[HSE03] AlGa2AsTe3 in Cm: calculated smallest direct gap = 0.601 eV
[PET-MAD-S 1.6 (machine-learned potential)] ordered AgBS0.5Se1.5 in C2, (100) surface, film thickness 9.0 Å: surface energy = 0.45 J/m²
[hybrid DFT (HSE06)] SnZrO4 in C2/c, (010) surface, film thickness 10.6 Å: ionization energy = 8.78 eV
[DFT (PBEsol)] Al3As2Sb in P6_3mc: lowest optical phonon at the zone centre (negative if imaginary) = 34.68 cm⁻¹
[PET-OMAD-S (machine-learned potential)] AlGaNP in P3m1, neutral antisite phosphorus on the nitrogen sublattice (P_N), 36-atom host supercell, chemical potentials taken from the elemental phases: formation energy = 0.13 eV
[DFT (r2SCAN)] GaPdLaN in P4/nmm, neutral nitrogen vacancy defect (Vac_N), 32-atom host supercell, chemical potentials taken from the elemental phases: formation energy = 2.50 eV
[hybrid DFT (HSE06)] ReSrBa2O6 in C2/m, neutral copper interstitial defect (Cu_i), 30-atom host supercell, chemical potentials taken from the elemental phases (remark: doubtful: it includes the strain energy of another functional's geometry): formation energy = 1.34 eV
[HSE12s] SnIn4Mg4 in I4/mmm, neutral tin interstitial (Sn_i), calculated in a cell of 27 atoms: density of states within about 0.4 eV of the Fermi level = 0.349 states/eV per atom